[r2SCAN-D4/SMD//B3LYP-D4] aqueous oxidation of the Si-C bond of Si(OH)3-CH3 (a cluster model of a low-k organosilicate) by H2O2 with F⁻, 3 additional explicit water molecules, 1 M preassociated etchant, stepwise oxidation (remark: this method missed its lab check): ΔG_RC relative to isolated reactants (T = 25 °C) = -0.3 kJ mol⁻¹, ΔG at 25 °C from the separated reactants to the first transition state (Si–O bond formation with hydrogen transfer) = 69.1 kJ mol⁻¹, ΔG_IM relative to the sum of the isolated reactants (adduct intermediate, T = 25 °C) = 57.1 kJ mol⁻¹, Gibbs energy of the second transition state relative to the separated reactants (C-O forms, Si-C breaks, O-O breaks and H transfer, 25 °C) = 105.4 kJ/mol, relative Gibbs energy of the post-reaction complex (25 °C, separated reactants as zero) = -326.6 kJ mol⁻¹